DFT results

## amorphous In-Zn mixed oxide with a molar In-to-Zn ratio of 1:2, O atom (bonded to 4 Zn at 1.90 to 2.10 Å), defect-free, quenched sample 5
r²SCAN with semicore states results
remark: such values missed their lab check; a learned potential made the glass
¹⁷O QCC (C_Q): 1.83 MHz

## reaction Rh(cyclo[CCHCHCHCH])(C2H4)2* → Rh(C2H4)2* + cyclo[CCHCHCHCH]* on Si-terminated MnP-type RhSi(011) (axes b < a < c)
harmonic transition-state theory on rev-vdW-DF2 results
remark: this method missed its lab check on barriers; an adsorbate's ring lies on the surface, and has nearly left its metal; the saddle has no imaginary mode on a rigid slab; the barrier may be too low, as DFT didn't follow the whole path
200 °C forward rate constant, log10(k/s⁻¹): 2.0
300 °C forward rate constant, log10(k/s⁻¹): 3.8
400 °C forward rate constant, log10(k/s⁻¹): 5.1

## bare Cu(111) slab, C atom (bonded to 2 H and C, and to 3 Cu of the surface) of intact adsorbed C2H5, coverage 1.14 per nm²
PBEsol ΔSCF on r²SCAN+rVV10 geometries results
C 1s core-level binding energy (CLBE, Fermi-level reference, aligned to one measured peak): 283.85 eV

## one Ir atom filling a single Zr vacancy 4.3 Å beneath the Si-terminated (021) facet of ZrSi$_2$, axes c < a < b
r²SCAN+rVV10 on rescaled rev-vdW-DF2 geometries results
remark: the same calculation in rev-vdW-DF2 missed its lab check on pure metals
substitution energy E$_{sub}$ (Ir on the Zr site, elemental solid reference states): 3.10 eV
energy of the impurity at this site relative to the same kind of site 4.6 Å deep (negative means more stable here): 0.12 eV